Calculated properties

- tetragonal Ba3OP2Zn in P4/mmm, No. 123, under 3 GPa: PBEsol atomic volume 28.2 Å^3/atom